DFT results

Compound, Space group, System, Theory, Remark, Result, lab value
ordered Ga0.5Al0.5N, No. 115, "(100) slab, 11.0 Å film", PBE0@PBE, -, E_vac − E_VBM 7.0 eV, -
Na3LiAl4O8, No. 5, -, DFT-HSE06, -, calculated maximum gap around the Fermi energy 5.660 eV; calculated ε(lowest unoccupied) − ε(highest occupied) 5.660 eV, -
Ti4Pt4Ge3Si, No. 38, "Sc_Ti defect (site 2 of 3), 1 in 8", DFT-PBEsol, -, substitution energy 0.0 eV, -
vanadium aluminum carbide MAX phase, No. 194, "Cl_C defect, 25% Cl", WC, -, mean density of states in a window of roughly ±0.4 eV centred on E_F 0.678 states/eV per atom, -
Cs2Zn2Cl3Br3, No. 187, -, PET-OMAD-S (machine-learned potential), -, formation energy from the elements -1.5 eV atom⁻¹, -
HgZn2S2Se, No. 156, "Al_Hg defect (next to 1 S and 3 Se), 25% Al", DFT-PBE, -, calculated ε(lowest unoccupied) − ε(highest occupied) 0.000 eV, -
BeGeAs2, R3m, "(11-20) surface, 3.8 Å film", DFT (LDA), -, calculated smallest direct gap 1.292 eV, -
ordered InP0.6Sb0.4, No. 119, "(100) slab, 8.7 Å film", DFT-r2SCAN, -, electron affinity (EA) 3.9 eV, -
Sn5GeS3Se3, -, freestanding sheet, DFT-PBEsol, doubtful, electron affinity (EA) 3.4 eV, -
Sn3PbSe2Te2, I4/mmm, -, SevenNet-l3i5 (machine-learned potential), -, Voigt–Reuss–Hill shear modulus 20.72 GPa; VRH-averaged elastic modulus E 53.05 GPa; ω_max(Γ) of the simulation cell 109.8 cm-1; polycrystalline Poisson's ratio ν (Hill average) 0.280; aggregate compressional wave velocity V_P 3.216 km/s; isotropic aggregate V_S 1.777 km/s, -
Ge2SiN4, No. 6, "C_N defect (site 4 of 8), 1 in 16", DFT-PBEsol, -, substitution energy 3.5 eV, -
SnAsSe3, -, "Ga_Sn defect in a sheet, 1 in 6", DFT-PBE, -, WF 4.9 eV, -
In2GaSb2As, No. 44, "(100) slab, 8.8 Å film", DFT (LDA), doubtful: it includes the strain energy of another functional's geometry, γ_surf 0.6 J/m2, -
ordered Mg0.5Hg0.5S, No. 115, -, PBEsol+D3(BJ), -, harmonic mean of the directional hole effective masses 0.372 mₑ, -
ordered Ga0.6Al0.4N, No. 8, "Si_Al defect (site 1 of 2), 1 in 6", DFT-PBEsol, -, substitution energy 1.9 eV, -
Hf2TiN3, P-3m1, "(10-10) surface, 10.8 Å film", DFT-PBE, -, WF 4.0 eV, -
LuSbO3, No. 148, -, DFT-PBE, -, formation energy from the elements -2.2 eV atom⁻¹, -
Zn5S2Se2Te, No. 44, "(100) slab, 6.0 Å film", DFT-r2SCAN, -, average nearest-neighbor distance 2.370 Å; slab thickness d between the centres of the outermost atoms 4.679 Å; shortest interatomic distance d_min 2.289 Å, -
wurtzite boron phosphide, No. 186, "(10-10) slab, 13.8 Å film", WC, -, electron affinity (EA) 4.3 eV, -
BiSb3Se4Te2, No. 6, "freestanding sheet, 1 layer", PET-MAD-S 1.6+D3(BJ) (machine-learned potential), -, formation energy from the elements -0.2 eV atom⁻¹, -
SnSSe, No. 186, "freestanding sheet, 3 layers", r²SCAN+D3(BJ), doubtful, E_vac − E_VBM 6.7 eV, -
orthorhombic magnesium silicon nitride, No. 33, "(100) slab, 8.0 Å film", PW91, doubtful: it includes the strain energy of another functional's geometry, γ_surf 1.8 J/m2, -
SnSiO4, Cmmm, "(010) surface, 13.0 Å film", DFT-PBEsol, -, electron affinity (EA) 6.0 eV, -
magnesium metagermanate (MgGeO3), No. 12, -, DFT-PBE, -, formation energy from the elements -2.2 eV atom⁻¹, MgGeO3 (phase not stated): formation enthalpy -1208.3 kJ/mol (298 K)